Computed values

* SrMg2Zn2Ge2 (R-3m), Sb substituting for Ge, 1 in 8: TM (remark: doubtful: it includes the strain energy of another functional's geometry) substitution energy 0.36 eV
* CaYSc2Se4 (P2/m), Sr substituting for Ca, 1 in 4: HSE06 substitution energy 0.15 eV
* ZnPd2Pt5 (Pbam, #55), Ag at the Pd position, 1 in every 8 substituted: HSE06 substitution energy 0.36 eV
* Al6Ni4CoRh (Pmm2, #25), Zn at the Ni position (site 4 of 4), 1 in every 8 substituted: r²SCAN substitution energy 1.47 eV
* Sc5Si3 (P6_3/mcm, #193), Sn at the Sc position (15-fold site), 1 in every 20 substituted: r²SCAN substitution energy 1.54 eV
* scheelite-type zirconium germanate, Sc at the Ge position, 1 in every 8 substituted: r2SCAN+D3(BJ) substitution energy -2.31 eV
* AgBa2O6I (R-3, #148), Te at the I position, 1 in every 4 substituted: GGA-PBEsol substitution energy -1.70 eV
* AlZnLa (P4/nmm, #129), Ga at the Al position, 1 in every 8 substituted: GGA-PBEsol substitution energy -0.20 eV
* SrAgCu2Sb2 (P-3m1), Ga substituting for Sb, 1 in 8: vdW-DF2 (remark: doubtful: it includes the strain energy of another functional's geometry) substitution energy 0.26 eV
* ordered In0.5Al0.5Sb (Pm, #6), Sn at the In position (site 3 of 3), 1 in every 12 substituted: PBEsol+D3(BJ) (remark: doubtful: it includes the strain energy of another functional's geometry) substitution energy 0.61 eV
* B11 AuTi (P4/nmm, #129), Co at the Ti position, 1 in every 16 substituted: HSE06 (remark: doubtful: the cells may be in different spin or electronic states, so their differences needn't come from the stated change) substitution energy 1.18 eV
* Zn2HfY (P4/mmm, #123), Hg at the Zn position, 1 in every 16 substituted: MACE-MPA-0 (machine-learned potential) substitution energy 0.18 eV
* W2As3 (C2/m, #12), Li at the W position (6-fold site), 1 in every 12 substituted: r2SCAN+rVV10 (remark: doubtful: it includes the strain energy of another functional's geometry) substitution energy 0.39 eV
* Al11RuY (C2/m, #12), Sc at the Y position, 1 in every 4 substituted: PET-MAD-S 1.6 (machine-learned potential) substitution energy 0.80 eV
* wurtz-stannite CdAg2SiS4, Zn at the Cd position, 1 in every 4 substituted: r2SCAN+rVV10 substitution energy -0.20 eV
* copper germanium selenide (Cu2GeSe3) (P31m, #157), Si at the Ge position, 1 in every 6 substituted: r²SCAN substitution energy -0.39 eV
* Zn2PdBa (Cmcm, #63), Co at the Pd position, 1 in every 8 substituted: GGA-PBEsol substitution energy 1.60 eV
* Sn3PtIr2La3 (P31m, #157), Ga at the Sn position, 1 in every 9 substituted: r²SCAN substitution energy 0.29 eV
* L21 AlRu2Nb, Cd at the Al position, 1 in every 8 substituted: rVV10 (remark: doubtful: it includes the strain energy of another functional's geometry) substitution energy 2.52 eV
* NiFe5B6 (Amm2, #38), P at the B position (site 1 of 4), 1 in every 18 substituted: r²SCAN (remark: doubtful: it relaxed to a cell whose proportions differ from the given one's by over 8%) substitution energy 1.43 eV
* AlCoIrMg (F-43m, #216), Zn at the Co position, 1 in every 8 substituted: r2SCAN+rVV10 substitution energy -0.55 eV
* Ag2PdY3 (P-3m1, #164), Pt at the Pd position, 1 in every 6 substituted: r2SCAN+SOC substitution energy -0.91 eV
* VMg2O4 (Fd-3m, #227), P at the O position, 1 in every 16 substituted: HSE06 (remark: doubtful: it includes the strain energy of another functional's geometry) substitution energy 6.59 eV
* Cu4IrHf (F-43m, #216), Au at the Ir position, 1 in every 4 substituted: MACE-MPA-0 (machine-learned potential) substitution energy 0.04 eV